## α-Al2O3, substitutional Na impurity at the Al site, charge -1, spin 1/2, about C1 symmetry, nucleus: Na with 6 O at 2.04 to 2.25 Å, part of the defect, 2.1 Å from the atom with the most spin
r2SCAN on HSE06 geometries results
remark: the isotropic part lacks core polarization
²³Na Fermi contact term: -4.65 MHz
²³Na axial hyperfine parameter b (with A∥ = a + 2b): 7.04 MHz

## alpha-quartz SiO2, Na interstitial complexed with a substitutional N impurity at the O site, charge +1, spin 1/2, about C1 symmetry, nucleus: Na with 5 O at 2.16 to 2.53 Å and 1 N at 2.43 Å, part of the defect, 2.43 Å from the atom with the most spin
PBEsol on HSE06 geometries results
remark: the isotropic part lacks core polarization
²³Na Fermi contact term: -4.84 MHz
²³Na axial hyperfine parameter b (with A∥ = a + 2b): 0.67 MHz